Crystal  Space group  System  Functional  Remark  Result
bare Cu(111)  -  MoCl5 adsorbed on a full inhibitor layer of butylphosphonic acid (bound by BuPO3H2 → PC4H10O3* + ½ H2; 5.4 per nm²), 1.48 nm² cell, gas at 10 Pa  transition-state theory on rev-vdW-DF2//r2SCAN+rVV10  not checked against measurements; the adsorbed precursor is ionized, so this holds only at about one per cell; with estimated vibrations  common logarithm of the fraction of sites occupied by the intact molecule at equilibrium at 400 °C, disregarding reactions -8.2
fragmentation of gaseous GeH3(NCO) into GeH3 and NCO⁻ upon electron capture  -  -  B2GP-PLYP-D3(BJ)//ωB97X-D3(BJ)  not checked against measurements  Eth (thermochemical, 0 K) 0.71 eV
TaN  #187  bound C–vacancy pair, with the vacancy on the Ta site,, C next to 1 N, host N displaced off the lattice sites, including the vacancy's formation, C taken from CH4 with release of H2, removed Ta referred to the pure element  r2SCAN+rVV10 on rescaled r2SCAN geometries  not checked against measurements  solution energy without ZPE correction 8.07 eV; solution energy E_sol with r²SCAN ZPE 7.54 eV
near-interfacial V_O defect with one H atom added, a-HfO2 on a-In3GaZn2O8  -  in the amorphous HfO2, 0.0 Å away from interface 2  DFT (r2SCAN)  one site in one model; shallow levels aren't counted; the passivant doesn't stay bonded at the defect; includes a wider rearrangement of the stack  most stable charge state over the full EF range of the a-In3GaZn2O8 bandgap 3 e
gaseous W(CO)4(PH3)  -  name: tetracarbonyl(phosphine)tungsten  ωB97X-D3(BJ)  -  largest C–W–P bond angle 179 °
gas-phase reaction ZnH(OiPr) → ZnH + OiPr  -  -  PBE0-D3(BJ)  -  R(Zn-O_LG) in the reactant, LG = leaving group 1.765 angstrom; Wiberg-Mayer bond order to the leaving group (total) 0.38; relaxed bond force constant k_relaxed for the bond that dissociates 340 N/m; Q_Bader(L), L = leaving ligand, reactant geometry -0.63 e; electronic dissociation energy to frozen fragments 374 kJ mol⁻¹
tetragonal (P42/nmc) Hf0.5Zr0.5O2 with La on 6.25% of the cation sites, Al on 6.25% of the cation sites and compensating vacancies on 3.12% of the O sites  -  stress-free, one quasi-random Hf14Zr14La2Al2O62 cell  HSE06 on r2SCAN+rVV10 geometries  not checked against measurements; the polar phase is strongly distorted; the tetragonal cell is distorted, and is tetragonal only on average  highest occupied level relative to that of the polar Pca2_1 phase, aligned at the anions -0.11 eV; CBM position referenced to the CBM of the polar Pca21 phase, using anion alignment 0.29 eV
amorphous oxide with a metal composition of In:Ga:Zn = 2:1:3  -  O atom (neighbours Ga at 1.93 Å (which has 4 O), Zn at 2.02 Å (3 O), Zn at 2.13 Å (4 O), In at 2.14 Å (5 O); 2.79 Å from the defect) at an O vacancy holding one H (charge +1; as H on metal; the missing O was bonded to 1 In, 1 Ga and 2 Zn; nearest metals Ga at 1.8 Å, Zn at 2.0 Å, Zn at 2.4 Å, In at 2.6 Å and Zn at 3.5 Å)  DFT (r2SCAN)  not checked against measurements; a learned potential made the glass; without the cell's charged background, about 0.2 eV higher per unit of positive charge; with the core hole its sign may differ  initial-state O 1s core-level shift (CLS) from the mean O binding energy in the defect-free film 0.76 eV; initial-state oxygen 1s core-electron binding energy minus that of the same atom without the defect 0.28 eV
the aqueous equilibrium [CeF4(H2O)2]⁻ + F⁻ ⇌ [CeF5]²⁻ + 2 H2O  -  -  r2SCAN-D4/SMD//B3LYP-D4 with no outer waters  the same calculation in ωB97M-V/SMD missed its lab check; the method's mean absolute error on like measurements is 8.8 log units; Ce's f orbital was held fixed, which can move it by several kJ/mol  log K for binding at 25 °C 10.1
rhombohedral AlF3  -  S on the F site  DD-RSH-CAM  this method missed its lab check on levels  ZPL energy for hole capture by the -1 charge state 9.77 eV; lattice relaxation energy for hole capture by the -1 charge state 1.53 eV; mean energy of the phonons coupled to hole capture by a centre of charge -1 74 meV; lower-bound estimate of the Huang–Rhys parameter S for hole trapping in charge state -1 20.6; classical activation barrier to radiationless hole capture at a centre of charge -1 11.09 eV; emission peak energy for radiative hole capture in charge state -1 8.24 eV
unsupported 6-cation-layer Hf0.5Zr0.5O2 (001) slab cleaved from the monoclinic P21/c phase  -  Hf and Zr on alternating planes, each surface covered with 4 H2O per 27 Å² cell  r2SCAN+rVV10  not checked against measurements; some molecules are loosely bound and turn easily; sensitive to the arrangement of H  ECoN in cation layer 1 (numbered from the side with the higher vacuum level) 6.6; ECoN in cation layer 2 (numbered from the side with the higher vacuum level) 6.7; ECoN in cation layer 3 (numbered from the side with the higher vacuum level) 6.8; ECoN in cation layer 4 (numbered from the side with the higher vacuum level) 6.8; ECoN in cation layer 5 (numbered from the side with the higher vacuum level) 6.7; ECoN in cation layer 6 (numbered from the side with the higher vacuum level) 7.1
one Sb atom on a free-standing pristine TaS2 monolayer with the trigonal prismatic 1H structure  -  at its final position after adsorption  rev-vdW-DF2  -  Bader effective charge of Sb, positive for electron loss 0.95 e; Hirshfeld spin population of Sb, N↑ − N↓ 0.00 μ_B; total spin magnetic moment 0 μ_B; shortest Sb-S distance 2.53 angstrom; shortest Sb-Ta distance 3.00 angstrom